According to LDA, a sheet of GeS has an electron affinity (EA) of 3.8 eV.

At the HSE06@PBE level, a sheet of SiP (+1% biaxial strain in its plane) shows an electron affinity (EA) of 3.7 eV.

According to r2SCAN, a two-dimensional crystal of TiSeTe (remark: doubtful) has an electron affinity (EA) of 5.2 eV.

At the PBEsol level, a two-dimensional crystal of As shows an electron affinity (EA) of 3.9 eV.

According to revPBE, a two-dimensional crystal of SnBiSbS$_4$ (remark: doubtful) has an electron affinity (EA) of 5.1 eV.

According to LDA, a two-dimensional crystal of ordered Hf$_{0.5}$Zr$_{0.5}$Se$_2$ (uniaxially strained by +3% along a shortest lattice vector) has an electron affinity (EA) of 5.3 eV.

At the PBEsol level, a two-dimensional crystal of ordered AlTe$_{0.5}$Se$_{0.5}$ (remark: doubtful) shows an electron affinity (EA) of 3.9 eV.

According to PBE, a two-dimensional crystal of CdSc$_2$Se$_4$ (fixed MgSc$_2$Se$_4$ cell) has an electron affinity (EA) of 4.2 eV.

According to HSE06, a two-dimensional crystal of MoS$_2$ (biaxially strained in plane by +1%) has an electron affinity (EA) of 4.2 eV.

According to PBEsol, a sheet of ZnTeMoO6 has an electron affinity (EA) of 4.8 eV.

According to PBEsol, a sheet of CaCdCl4 has an electron affinity (EA) of 3.9 eV.

According to r2SCAN, a two-dimensional crystal of InGaSSe (biaxially strained in plane by -0.5%) (remark: doubtful) has an electron affinity (EA) of 4.2 eV.

At the SCAN level, a two-dimensional crystal of KI (fixed TlI cell) shows an electron affinity (EA) of 1.3 eV.

According to HSE06, a two-dimensional crystal of YInTe$_2$Cl$_2$ (remark: doubtful) has an electron affinity (EA) of 3.6 eV.

According to PBEsol, a two-dimensional crystal of CdSn$_3$O$_4$ (uniaxial strain of +2% in the sheet plane, transverse to the shortest primitive vector) (remark: doubtful) has an electron affinity (EA) of 2.7 eV.

At the LAK level, a two-dimensional crystal of B$_2$PN (uniaxially strained by +0.8% along a shortest lattice vector) shows an electron affinity (EA) of 2.9 eV.

According to PBE0@PBE, a two-dimensional crystal of Al$_4$TeSe$_2$S (uniaxial strain of +4% in the sheet plane, transverse to the shortest primitive vector) (remark: doubtful) has an electron affinity (EA) of 3.3 eV.

According to r2SCAN, a two-dimensional crystal of Zr$_3$S$_5$Se has an electron affinity (EA) of 5.2 eV.

At the revPBE level, a two-dimensional crystal of Hf$_2$Ti$_2$S$_4$TeSe$_3$ (uniaxially strained by -1.5% along a shortest lattice vector) (remark: doubtful) shows an electron affinity (EA) of 5.3 eV.

According to HSE06@PBE, a sheet of Sb2S3 (+0.8% biaxial strain in its plane) has an electron affinity (EA) of 4.3 eV.

At the revPBE+D3(BJ) level, a two-dimensional crystal of ZnCl$_2$ (biaxially strained in plane by +2%) shows an electron affinity (EA) of 3.3 eV.

According to LAK, a two-dimensional crystal of ordered MoS$_{0.5}$Se$_{1.5}$ (remark: doubtful) has an electron affinity (EA) of 3.7 eV.

At the PBE level, a two-dimensional crystal of PTeSbSe$_2$ (remark: doubtful) shows an electron affinity (EA) of 4.6 eV.

According to PBE, a two-dimensional crystal of GeSSe (fixed SnSSe cell) (remark: doubtful) has an electron affinity (EA) of 5.8 eV.

At the HSE06@PBE level, a two-dimensional crystal of PbS shows an electron affinity (EA) of 2.7 eV.

According to HSE06@PBE, a two-dimensional crystal of GeBiSbSe$_4$ (remark: doubtful) has an electron affinity (EA) of 5.3 eV.

According to PBEsol, a two-dimensional crystal of SnPtSe$_4$ has an electron affinity (EA) of 4.6 eV.

According to r2SCAN, a two-dimensional crystal of GeSb$_2$Se$_2$Te$_2$ (biaxially strained in plane by +3.6%) (remark: doubtful: the k-points may have missed a band edge, or a crossing of bands) has an electron affinity (EA) of 4.3 eV.

At the PBEsol level, a two-dimensional crystal of VCrCl$_6$ (uniaxial strain of -0.5% in the sheet plane, transverse to the shortest primitive vector) shows an electron affinity (EA) of 5.8 eV.

According to PBEsol, a two-dimensional crystal of CdPb$_3$O$_4$ (remark: doubtful) has an electron affinity (EA) of 2.3 eV.

According to PBE, a sheet of ScGe2SbS5 (+1% biaxial strain in its plane) (remark: doubtful) has an electron affinity (EA) of 5.6 eV.

At the LDA level, a sheet of In4Te2SeS (remark: doubtful) shows an electron affinity (EA) of 4.5 eV.